Calculated properties

HfTiO4 in Pc was studied in GGA-PBE, where its avg. distance from Hf to its 7 NNs equals 2.155 Å.